DFT results

Sn2Au2Ag2SrBaSe8 [P2] was studied in DFT (PBEsol), where its energy of mixing ΔE_mix (reference states: BaAgAuSnSe4 and SrAgAuSnSe4, both in space group C2) equals -0.496 meV atom⁻¹.